Relaxed structures from a DFT study of one N atom on free-standing graphene with a four-atom hole (one C and its three neighbours)

They can include metastable forms, forms that only their symmetry keeps from distorting, and reference structures, such as a clean host or a free molecule. Many lattices were held, and may come from another functional. Learned potentials proposed many of the starting structures, and made any amorphous part.

A sheet (68 C and 1 N atoms, net moment 4 μB), relaxed in r2SCAN+rVV10:
69
Lattice="14.7365 0 0 -7.3683 12.7622 0 0 0 14" pbc="T T F"
C 2.083 1.205 5.784
C 12.648 1.205 5.785
C 4.804 1.391 5.785
C 7.367 1.415 5.786
C 9.93 1.391 5.786
C 3.496 2.019 5.785
C 11.238 2.019 5.786
C -0.872 2.08 5.786
C 0.867 2.079 5.784
C 6.091 2.11 5.786
C 8.641 2.11 5.786
C -1.166 3.492 5.787
C 1.163 3.496 5.785
C 3.606 3.466 5.785
C 6.118 3.533 5.786
C 8.615 3.533 5.786
C 11.128 3.466 5.787
C -2.409 4.204 5.787
C 2.406 4.204 5.785
C 4.873 4.222 5.786
C 9.861 4.222 5.787
C 0 4.283 5.786
C 7.367 4.254 5.786
C -2.447 5.649 5.786
C 2.445 5.65 5.785
C -0.001 5.677 5.785
C 4.908 5.673 5.785
C 7.367 5.696 5.786
C 9.825 5.673 5.786
C -3.683 6.382 5.786
C -1.233 6.379 5.785
C 1.232 6.379 5.785
C 3.681 6.382 5.785
C 6.148 6.43 5.786
C 8.586 6.431 5.786
C -3.7 7.818 5.785
C -1.233 7.795 5.784
C 1.232 7.796 5.784
C 3.698 7.819 5.785
C 6.169 7.905 5.785
C 8.565 7.905 5.785
C -2.46 8.504 5.784
C 0 8.507 5.784
C 2.459 8.504 5.784
C -4.931 8.575 5.785
C 4.93 8.575 5.785
C 7.367 8.725 5.785
C -2.45 9.922 5.784
C 0.001 9.931 5.784
C 2.45 9.924 5.785
C -4.924 10.006 5.784
C 4.921 10.006 5.785
C 7.365 10.355 5.784
C -3.658 10.619 5.784
C -1.227 10.639 5.784
C 1.227 10.64 5.785
C 3.658 10.619 5.785
C -5.999 10.974 5.784
C 6 10.972 5.785
C -3.76 12.022 5.784
C 3.76 12.024 5.785
C -1.253 12.056 5.785
C 1.252 12.056 5.785
C -5.135 12.47 5.784
C 5.13 12.476 5.785
C -2.525 12.744 5.785
C 2.522 12.745 5.786
C -0.001 12.759 5.785
N 14.717 0.011 8.216

A sheet (68 C and 1 N atoms), relaxed in r2SCAN+rVV10:
69
Lattice="14.7365 0 0 -7.3683 12.7622 0 0 0 14" pbc="T T F"
C 2.353 1.225 0.002
C 12.38 1.229 0.002
N -0.001 1.386 0.003
C 4.886 1.388 0.001
C 7.367 1.414 0.001
C 9.848 1.387 0.001
C -1.161 2.046 0.002
C 1.158 2.045 0.002
C 3.615 2.021 0.001
C 11.117 2.022 0.001
C 6.127 2.118 0.001
C 8.604 2.118 0.001
C -1.223 3.488 0.002
C 1.223 3.489 0.002
C 3.66 3.484 0.001
C 6.138 3.545 0.001
C 8.596 3.546 0.001
C 11.074 3.485 0.002
C -0.001 4.202 0.002
C 2.449 4.214 0.002
C 4.896 4.239 0.001
C 9.836 4.24 0.001
C 12.283 4.214 0.002
C 7.366 4.273 0.001
C -2.466 5.648 0.002
C -0.001 5.632 0.002
C 2.465 5.647 0.002
C 4.923 5.692 0.001
C 7.367 5.722 0.001
C 9.813 5.692 0.001
C -1.23 6.344 0.002
C 1.226 6.344 0.002
C 3.691 6.389 0.001
C 11.041 6.389 0.002
C 6.153 6.454 0.001
C 8.58 6.455 0.001
C -3.702 7.826 0.002
C -1.227 7.767 0.002
C 1.227 7.767 0.002
C 3.699 7.825 0.001
C 6.171 7.931 0.001
C 8.564 7.931 0.001
C -2.453 8.486 0.002
C -0.001 8.476 0.002
C 2.45 8.485 0.002
C -4.928 8.592 0.002
C 4.925 8.59 0.001
C 7.367 8.75 0.001
C -2.435 9.902 0.002
C -0.001 9.906 0.002
C 2.435 9.901 0.002
C -4.91 10.024 0.002
C 4.911 10.023 0.002
C 7.368 10.402 0.002
C -3.632 10.607 0.002
C -1.215 10.618 0.002
C 1.213 10.618 0.001
C 3.63 10.608 0.001
C -5.979 11.002 0.002
C 5.981 10.991 0.002
C -3.694 12.01 0.001
C -1.229 12.036 0.001
C 1.227 12.036 0.001
C 3.69 12.011 0.001
C -5.022 12.507 0.002
C 5.013 12.513 0.002
C -2.474 12.738 0.001
C -0.002 12.749 0.001
C 2.469 12.739 0.001
